InGaZnO4 [P2/m], Hf on In's site next to interstitial F, an ordered alloy
functional: PBE0
remark: the host may rearrange around Hf_In–F_i(+1); Hf_In–F_i can rearrange into a lower defect
ε(+1/0) − E$_{v}$: 1.13 eV